First-principles data

A top Ti atom (originally bonded to 5 O) carrying 3 acac (the surface has 3 H on its O atoms) on TiO2 (rutile, P4₂/mnm, clean (110) surface) (1.15 nm² slab cell) was studied in r²SCAN+rVV10 (remark: a state may be metastable; crowded by its periodic images; sensitive to the slab's thickness), where its Bader charge of the Ti atom equals 2.37 e, its total Bader charge of the ligands equals -1.73 e, its outward displacement of the Ti atom equals 3.30 Å, its length of the Ti atom's shortest bond to the surface equals 1.81 Å and its number of the Ti atom's remaining bonds to the surface equals 1.
Ti on a lattice site (Ti(Ge)) in diamond-cubic Ge was studied in DFT-r2SCAN, where its Bader charge of the Ti atom (defect charge 0) equals 1.31 e.
Ti in an interstitial position (Ti(i)) in Cu2O (Pn-3m) was studied in DFT-r2SCAN, where its Bader charge of the Ti atom (defect charge +3) equals 1.91 e and its Bader charge of the Ti atom (defect charge +2) equals 1.96 e.
Substitutional Ti on the Al site (Ti(Al)) in YAl3N4 (Cm) (atomically ordered alloy, substitution at the 2a Wyckoff site, 4 neighbouring N atoms, average site–N distance 1.95 Å) was studied in DFT-r2SCAN, where its Bader charge of the Ti atom (defect charge +1) equals 2.03 e.
Substitutional Ti on the Ga site (Ti(Ga)) in GaAl7N8 (Cm) (atomically ordered alloy) was studied in DFT-r2SCAN, where its Bader charge of the Ti atom (defect charge +1) equals 2.06 e, its Bader charge of the Ti atom (defect charge 0) equals 1.79 e and its Bader charge of the Ti atom (defect charge -1) equals 1.45 e.
Ti in an interstitial position (Ti(i)) in bixbyite In2O3 was studied in DFT-r2SCAN, where its Bader charge of the Ti atom (defect charge +4) equals 2.23 e.
Ti on B's site in h-BN (P63/mmc) was studied in r²SCAN+rVV10, where its Bader charge of the Ti atom (defect charge +1) equals 2.02 e, its Bader charge of the Ti atom (defect charge 0) equals 1.79 e and its Bader charge of the Ti atom (defect charge -1) equals 1.64 e.
Within DFT-r2SCAN, Ti in an interstitial position (Ti(i)) in m-HfO2 is found to have a Bader charge of the Ti atom (defect charge +4) of 2.20 e, a Bader charge of the Ti atom (defect charge +3) of 1.94 e, a Bader charge of the Ti atom (defect charge +1) of 1.37 e, a Bader charge of the Ti atom (defect charge -1) of 1.07 e and a Bader charge of the Ti atom (defect charge -2) of 1.01 e.
Ti in an interstitial position (Ti(i)) in rhombohedral perovskite LaAlO3 was studied in DFT-r2SCAN (remark: this charge state isn't settled), where its Bader charge of the Ti atom (defect charge +2) equals 1.61 e.
Substitutional Ti on the Ga site (Ti(Ga)) in CuAu-ordered GaAlAs2 (P-4m2) (atomically ordered alloy) was studied in DFT-r2SCAN, where its Bader charge of the Ti atom (defect charge +1) equals 1.56 e, its Bader charge of the Ti atom (defect charge 0) equals 1.46 e and its Bader charge of the Ti atom (defect charge -1) equals 1.28 e.